DFT results

In₂O₃ in the amorphous state, O atom (bonded to 3 In at 2.05 to 2.08 Å), defect-free, quenched sample 5 by HSE06 on r²SCAN geometries (remark: such values missed their lab check; a learned potential made the glass) => ¹⁷O quadrupolar coupling constant C_Q 5.31 MHz
In-Ga-Zn oxide (amorphous, 10:1:1 metal atomic ratio), O atom (bonded to 3 In and 1 Ga; to 2 In and 1 Ga without the defect; 2.91 Å from the defect) at an O vacancy (charge +2; the missing O was bonded to 4 In; nearest metals In at 2.0 Å, In at 2.2 Å, In at 2.3 Å, In at 2.3 Å and Ga at 3.4 Å) by DFT (r2SCAN) (remark: such values missed their lab check; a learned potential made the glass) => ¹⁷O quadrupolar coupling constant C_Q -3.80 MHz, quadrupolar asymmetry 0.52
amorphous In-Ga oxide (In:Ga = 3:1), O atom (bonded to 3 In; 2.92 Å from the defect) at an O vacancy holding one H (charge +1; as H on metal; the missing O was bonded to 3 In and 1 Ga; nearest metals In at 2.0 Å, In at 2.4 Å, Ga at 2.5 Å, In at 2.6 Å and In at 2.8 Å) by HSE06 on r²SCAN geometries (remark: such values missed their lab check; a learned potential made the glass; includes a lasting rearrangement of the glass) => ¹⁷O quadrupolar coupling constant C_Q 3.53 MHz
amorphous indium-zinc oxide (1:5 In:Zn), O atom (bonded to 4 Zn; 3.36 Å from the defect) at an O vacancy holding two H (charge 0; as two H on metals; the missing O was bonded to 2 In and 2 Zn; nearest metals Zn at 2.1 Å, Zn at 2.1 Å, In at 2.2 Å, In at 2.8 Å and Zn at 3.2 Å) by LAK on r²SCAN geometries (remark: such values missed their lab check; a learned potential made the glass) => ¹⁷O quadrupolar coupling constant C_Q -2.67 MHz